Crystal & Space group & Functional & Volume [Å³/atom] \\
\hline
Ti$_{2}$MoAl$_{3}$ & Cmmm & DFT (r2SCAN) & 15.6 \\